Computed values

1. S at the Σ7 (321)[-111] symmetric tilt grain boundary in fcc Rh, one solute atom per 0.81 nm²: PBEsol (remark: the same calculation in r2SCAN missed its lab check) segregation energy from a substitutional site in bulk Rh (negative if bound) (most stable site) -1.66 eV